{"formula": "rhombohedral Ag₃TaSSe₃", "sg": "R3m", "xc": "PET-OMat-S (machine-learned potential)", "cell volume per atom [A^3/atom]": 30.2}
{"formula": "orthorhombic Cd₂HgZnTe₂SeS", "sg": "Pmm2", "xc": "Stillinger-Weber (force field)", "cell volume per atom [A^3/atom]": 28.5}
{"formula": "GaAl3P2Sb2", "sg": "R3m", "xc": "r2SCANh", "cell volume per atom [A^3/atom]": 24.6}
{"formula": "rhombohedral Cs₂K₂BeBi₂", "sg": "R3m", "xc": "WC", "cell volume per atom [A^3/atom]": 46.4}
{"formula": "rhombohedral Pb₅Sn₃", "sg": "R3m", "xc": "HSE06 hybrid DFT", "cell volume per atom [A^3/atom]": 39.3}
{"formula": "AgIn2Ga3S4Se4", "sg": "P2", "xc": "DFT (PBEsol)", "cell volume per atom [A^3/atom]": 24.1}
{"formula": "rhombohedral BeHgZn₃S₅", "sg": "R3m", "xc": "SG4", "cell volume per atom [A^3/atom]": 19.3}
{"formula": "tetragonal CaAuZn₃", "sg": "I4mm", "xc": "HSE06 hybrid DFT", "cell volume per atom [A^3/atom]": 19.9}